Formula  System  Functional  Remark  Reactive adsorption energy relative to the gas-phase molecule (negative = exothermic) [eV]
pyridine adsorbed on Si(100)-(2×1), with one F on each dimer atom  coverage 0.85 per nm², reacted: its N on 1 Si, 1 of its C on 1 Si, inserted into a surface bond, and in the surface 1 Si-Si bond opened  RPBE-D3//r²SCAN+rVV10  not checked against measurements; other products may be lower  -0.25
atomic Cl adsorbed on α-cristobalite SiO2(101) with 4.9 Si-H per nm²  coverage 0.61 per nm², reacted: on 1 Si, H came loose from the slab, and in the surface 1 Si-H bond opened  rev-vdW-DF2//r²SCAN+rVV10  not checked against measurements; other products may be lower  -0.81